Na2SiB3 (space group R-3m) by r²SCAN → shear modulus 44 GPa, Young's modulus 104 GPa
Cs3KLi2(PO4)2 (space group P-4) by HSE → computed band gap 6.5 eV